Computed values

The band of the bend of CH bonded to two C and Ru (mixed with the skeletal bend at CH bonded to two C and Ru; the 6th highest in wavenumber of 6 such; 5 modes per cell) at the reacting site before the step O-Ru(C5H5)(CO)2* + H2O → O-Ru(OH)(CO)2* + CpH (earlier: RuCpEt(CO)2 binds at O-H and loses Et as C2H6) on α-cristobalite SiO2(101) slab bearing 4.9 single silanols (≡Si-OH) per square nanometer of surface (slab model with a cell area of 1.6 nm²) was studied in PBEsol (remark: such values missed their lab check in r2SCAN+rVV10), where its harmonic wavenumber (intensity-weighted mean) equals 815 cm-1.
The reaction O-H* + MoCl5 → O-MoCl4* + HCl (first ligand exchange) on hydroxylated m-HfO2(-111) with 2.3 terminal and 2.3 bridging OH groups per nm² (1.31 nm² simulation cell) was studied in rev-vdW-DF2//r²SCAN+rVV10 (remark: not checked against measurements; other bonds change too), where its adsorption energy before reaction (negative if bound) equals -2.58 eV.